Computed values

According to HSE06, a neutral Al-on-Ga antisite in In3Ga2AlAs6 (Pmm2) (24-atom cell, from the pure elements) (remark: doubtful: it includes the strain energy of another functional's geometry) has a defect formation enthalpy ΔHf of -0.4 eV.
At the PBEsol+D3 level, a neutral N vacancy in ZnGeN2 (I-42d) (32-atom cell, from the pure elements) (remark: doubtful: it includes the strain energy of another functional's geometry) shows a defect formation enthalpy ΔHf of 3.3 eV.
According to TPSS, a neutral Si vacancy (site 1 of 2) in MgRh2Zn3Si2 (P3m1) (32-atom cell, from the pure elements) (remark: doubtful: it includes the strain energy of another functional's geometry) has a defect formation enthalpy ΔHf of 2.1 eV.
At the r2SCAN+D4 level, a neutral Se-on-Te antisite (site 2 of 4) in ZnHg6Se3Te4 (Cm, #8) (42-atom cell, chemical potentials of the pure elements) shows a defect formation enthalpy ΔHf of -0.2 eV.
According to r²SCAN, a neutral Y vacancy (next to 4 Mg and 8 Y) in Y2MgCa (P4mm, #99) (32-atom cell, chemical potentials of the pure elements) has a defect formation enthalpy ΔHf of 2.1 eV.
According to HSE06, a neutral Al vacancy in NiAl (nickel monoaluminide) (I4_1/amd, #141) (36-site supercell, μ_Ni at the Ni-rich limit) (remark: doubtful: it includes the strain energy of another functional's geometry) has a defect formation enthalpy ΔHf of 1.3 eV.
According to PBEsol, a neutral C interstitial in Ta4NbV3C4 (P3m1) (48-atom cell, from the pure elements) has a defect formation enthalpy ΔHf of -0.8 eV.
At the PET-OMAD-S (machine-learned potential) level, a neutral Ti-on-Hf antisite in TiHfN2 (P6_3/mmc, #194) (32-atom cell, chemical potentials of the pure elements) shows a defect formation enthalpy ΔHf of 0.0 eV.